{"formula": "low-cristobalite SiO2(101) carrying 4.9 single silanol (≡Si–OH) sites per nm²", "case": "etch step (*CH2)Si(CH3)3 + HF(g) → *CH3 + SiF(CH3)3(g) (HF breaking the last Si-C back bond), 1.63 nm² supercell", "xc": "r²SCAN+rVV10", "remark": "this method missed its lab check on barriers", "activation barrier (from the adsorbed state) [eV]": 1.36, "transition-state energy (relative to the separated reactants) [eV]": 0.69, "reverse barrier (from the adsorbed products) [eV]": 2.60}